Calculated properties

With r²SCAN+rVV10, we obtain for amorphous Zn40Ga24Si21Sn15 oxide (remark: a learned potential made the glass) a mass density (ρ) of 4.838 g/cm3, a Young's modulus of 88.729 GPa, a cation coordination number (mean) of 4.480, an average distance between bonded atoms of 1.913 Å and a ΔE_form of -2.035 eV atom⁻¹.
Calculations on amorphous Zr59Ta34Ni7 alloy with r2SCAN meta-GGA (remark: a learned potential made the glass) yield a mass density (ρ) of 9.577 g/cm3, a mean coordination number ⟨r⟩ of 12.383, an average distance between bonded atoms of 3.091 Å and a ΔE_form of 0.112 eV atom⁻¹.
Calculations on a-Ge46Se54 with r²SCAN+rVV10 (remark: a learned potential made the glass) yield a mass density (ρ) of 4.67 g/cm3.
With r²SCAN+rVV10, we obtain for amorphous 42.9Ta2O5·57.1HfO2 (remark: a learned potential made the glass) a mass density (ρ) of 8.360 g/cm3, a Young's modulus of 119.928 GPa, a cation coordination number (mean) of 6.022, an average distance between bonded atoms of 2.028 Å and a ΔE_form of -3.284 eV atom⁻¹.
With r²SCAN+rVV10, we obtain for amorphous Si87Al13 oxide (remark: a learned potential made the glass; the cells have voids) a mass density (ρ) of 2.29 g/cm3.
Calculations on amorphous Zr51Ti49 oxide with r²SCAN+rVV10 (remark: a learned potential made the glass) yield a mass density (ρ) of 4.80 g/cm3.
With r²SCAN+rVV10, we obtain for amorphous 74HfO2·18TiO2·8SiO2 (remark: a learned potential made the glass) a mass density (ρ) of 7.846 g/cm3, a Young's modulus of 127.304 GPa, a cation coordination number (mean) of 6.010, an average distance between bonded atoms of 2.048 Å and a ΔE_form of -3.575 eV atom⁻¹.
Calculations on a-Ge29Si24Te31Se16 with r²SCAN+rVV10 (remark: a learned potential made the glass) yield a mass density (ρ) of 4.60 g/cm3.
Calculations on amorphous 78.9SiO2·11.1Al2O3·10MgO with r²SCAN+rVV10 (remark: a learned potential made the glass) yield a mass density (ρ) of 2.341 g/cm3, a Young's modulus of 69.176 GPa, a cation coordination number (mean) of 4.042, an average distance between bonded atoms of 1.685 Å and a ΔE_form of -2.998 eV atom⁻¹.
Calculations on a-Ge30Te57Se13 with r²SCAN+rVV10 (remark: a learned potential made the glass) yield a mass density (ρ) of 5.23 g/cm3.
With r²SCAN+rVV10, we obtain for amorphous 75HfO2·25SrO (remark: a learned potential made the glass) a mass density (ρ) of 8.15 g/cm3.
With r2SCAN meta-GGA, we obtain for amorphous Fe68Ni10Mo4Si2B16 alloy (remark: a learned potential made the glass) a mass density (ρ) of 7.61 g/cm3.
Calculations on a-Si0.82Mg0.18O1.439N0.254 with r²SCAN+rVV10 (remark: a learned potential made the glass; the cells have voids) yield a mass density (ρ) of 2.51 g/cm3.
With a learned potential, we obtain for a-Ta0.45Si0.41Mg0.14O1.199N0.591 a mass density (ρ) of 5.372 g/cm3, an atomic density (N) of 72.894 atoms/nm³ and a mean coordination number (CN) of cations of 4.697.
Calculations on a-Sb26Te58Se16 with r²SCAN+rVV10 (remark: a learned potential made the glass) yield a mass density (ρ) of 5.733 g/cm3, a Young's modulus of 21.272 GPa, a mean coordination number ⟨r⟩ of 2.497, an average distance between bonded atoms of 2.824 Å and a ΔE_form of -0.010 eV atom⁻¹.
With r²SCAN+rVV10, we obtain for a-Ge15Sb17Te47S21 (remark: a learned potential made the glass) a mass density (ρ) of 4.966 g/cm3, a Young's modulus of 18.626 GPa, a mean coordination number ⟨r⟩ of 2.547, an average distance between bonded atoms of 2.634 Å and a ΔE_form of -0.057 eV atom⁻¹.